crystal  symmetry  case  method  remark  result
α-aluminum oxide  -  N-Cu pair (N_O–Cu_i), defect charge +3, electron spin 3/2, point symmetry ~C1  DD-PBE0 on HSE06 geometries  -  net unpaired spin on all aluminum atoms combined 0.02 electrons; net unpaired spin on all copper atoms combined 0.98 electrons; net unpaired spin on all nitrogen atoms combined 1.09 electrons; net unpaired spin on all oxygen atoms combined 0.92 electrons
aluminum nitride  -  Y-Zr pair (Y_Al–Zr_Al), charge state -1, S = 1, approximately Cs symmetry  r2SCAN on HSE06 geometries  sensitive to the k-mesh  net unpaired spin on all aluminum atoms combined 0.29 electrons; net unpaired spin on all nitrogen atoms combined 0.48 electrons; net unpaired spin on all yttrium atoms combined 0.34 electrons; net unpaired spin on all zirconium atoms combined 0.89 electrons
C  Fd-3m  Al on C's site next to a vacancy of C, charge 0, spin 1/2, about Cs symmetry  r2SCAN on HSE06 geometries  -  net unpaired spin on all aluminum atoms combined 0.02 electrons; net unpaired spin on all carbon atoms combined 0.98 electrons
rutile tin dioxide  -  Al-Al pair (Al_Sn–Al_Sn), q = 0, S = 1, approximate C1 symmetry  DD-PBE0 on HSE06 geometries  -  net unpaired spin on all aluminum atoms combined -0.02 electrons; net unpaired spin on all oxygen atoms combined 2.04 electrons; net unpaired spin on all tin atoms combined -0.02 electrons
monoclinic hafnia  -  Al-Cu pair (Al_Hf–Cu_i), defect charge +1, electron spin 1/2, point symmetry ~C1  PBEsol on HSE06 geometries  -  net unpaired spin on all aluminum atoms combined 0.00 electrons; net unpaired spin on all copper atoms combined 0.53 electrons; net unpaired spin on all hafnium atoms combined 0.00 electrons; net unpaired spin on all oxygen atoms combined 0.47 electrons